formula  system  method  remark  normal component of stress at 24% extension [GPa]
interstitial C at the Σ5 (210)[001] symmetric tilt grain boundary in fcc Cu  one C atom per 0.14 nm² of boundary, pulled along its normal at 0 K with the lateral lattice held, 30-site bicrystal 3.6 Å across at its narrowest with boundaries 12 Å apart, strain counted from the clean bicrystal's length, tension positive  r2SCAN meta-GGA  not fully relaxed  12.6